Formula, System, Method, Remark, ¹⁷O C_Q [MHz]
InGaZnO₄ (amorphous), "O atom (bonded to 1 In, 1 Ga and 2 Zn; 2.97 Å from the defect) at an O vacancy holding one H (charge -1; as H on metal; the missing O was bonded to 3 In and 1 Ga; nearest metals Ga at 1.5 Å, Zn at 1.9 Å, Ga at 2.2 Å, Zn at 3.2 Å and Ga at 3.3 Å)", HSE06 on r2SCAN geometries, "such values missed their lab check; a learned potential made the glass; metals trap two of the electrons, and in HSE06 such forms are almost never as stable as charge +1", -2.68